Computed values

Compound; Space group; Case; Method; Remark; ρ_res [μΩ-cm]; Concentration-normalised residual resistivity of the defects [μΩ cm per % of sites]
Pd1 Si1; Pnma; randomly distributed Si vacancies, 6.2 per 100 lattice sites, or 12% of the Si sites, atoms at rest, averaged over directions; r2SCAN + Kubo-Greenwood on PBEsol geometries; "not checked against measurements; a cell changed shape, which a film might not allow"; 99.7; 16